SOGGA gives monoclinic NaMn3O6 (010) (C2/m) (12.6 Å thick layer) a magnetization M of 0.93 μB/atom.